Within DFT (r2SCAN), the (11-20) surface plane of Ru2Co3Ni [P3m1, No. 156] (6.5 Å thick) (remark: doubtful: it includes the strain energy of another functional's geometry) is found to have an E_surf of 2.58 J m-2.
Within DFT (PBEsol), the (100) surface of RbLiZnO2 [C2/m] (14.3 Å film) is found to have an E_surf of 0.58 J m-2.
The (010) surface of SrAgCrTe3 [P21/m] (6.3 Å film) was studied in DFT (r2SCAN), where its E_surf equals 0.61 J m-2.
Within hybrid DFT (HSE06), the (110) surface plane of FePtCu2 [P4mm, No. 99] (3.8 Å thick) (remark: doubtful: it includes the strain energy of another functional's geometry) is found to have an E_surf of 1.66 J m-2.
Within vdW-DF3-opt2, the (010) surface plane of Sr2CuGe2 [C2/m, No. 12] (8.7 Å thick) (remark: doubtful: it includes the strain energy of another functional's geometry) is found to have an E_surf of 0.93 J m-2.
The (100) surface plane of Si7C [I-42m, No. 121] (5.2 Å thick) was studied in DFT (PBEsol), where its E_surf equals 1.53 J m-2.
The (100) surface of Y2Au2Sn [P42/mnm] (11.7 Å film) was studied in DFT (r2SCAN), where its E_surf equals 1.28 J m-2.
Within DFT (PBEsol), the (110) surface plane of ScHf3Pt2 [Pmc2_1, No. 26] (7.9 Å thick) is found to have an E_surf of 2.13 J m-2.